Formula	System	Theory	Remark	a_iso(⁶⁷Zn) [MHz]	Principal ⁶⁷Zn hyperfine coupling constant of smallest magnitude [MHz]	Intermediate-magnitude principal value of the ⁶⁷Zn hyperfine tensor [MHz]	⁶⁷Zn HFC tensor principal value of greatest magnitude [MHz]
amorphous InGaZnO4	Zn atom (neighbours O at 1.91, 2.03, 2.03 and 2.10 Å; H at 1.78 Å; nearest metal Zn at 2.93 Å; 1.78 Å from the defect) at interstitial H (charge 0; as H on metal; nearest metals Zn at 1.8 Å, Zn at 2.7 Å, Ga at 3.0 Å, Ga at 3.3 Å and Ga at 3.3 Å)	HSE06 on r2SCAN geometries	a learned potential made the glass; the isotropic part lacks core polarization; this form is never the stable one in HSE06	-25.1	-5.1	-31.7	-38.4